Calculated properties

When Mg2Zn3Se5 (space group I4/mmm) is calculated with MACE-MPA-0 (machine-learned potential), the Voigt–Reuss–Hill shear modulus is 37.96 GPa, the Young's modulus (Voigt–Reuss–Hill average) is 95.81 GPa, the elastic stiffness c11 is 120.5 GPa, the elastic stiffness c12 is 39.37 GPa, the elastic stiffness c13 is 42.51 GPa and the elastic stiffness c33 is 113.7 GPa.